beta-Si₃N₄ [P6₃/m, no. 176], C replacing Si complexed with interstitial O, charge -1, spin 1/2, about C1 symmetry, nucleus: N with 2 Si at 1.71 Å, with the most spin
functional: HSE06
remark: this charge is never the stable one
isotropic hyperfine parameter A_iso of ¹⁴N: 25.1 MHz
dipolar hyperfine coupling T of ¹⁴N (A∥ = A_iso + 2T): 37.2 MHz
CQ(¹⁴N): 5.37 MHz
quadrupole asymmetry parameter: 0.69
local spin population from Voronoi analysis: 0.787 electrons
integrated s spin density inside the atomic PAW sphere: 0.019 electrons

wurtzite GaN, F replacing N complexed with a vacancy on the Ga sublattice, charge 0, spin 1/2, about C1 symmetry, nucleus: N with 4 Ga at 1.95 to 1.96 Å, 2.98 Å from the atom with the most spin
functional: r2SCAN on HSE06 geometries
remark: in a test radical the isotropic part was over 25% off the all-electron value
isotropic hyperfine parameter A_iso of ¹⁴N: 5.09 MHz
dipolar hyperfine coupling T of ¹⁴N (A∥ = A_iso + 2T): 2.34 MHz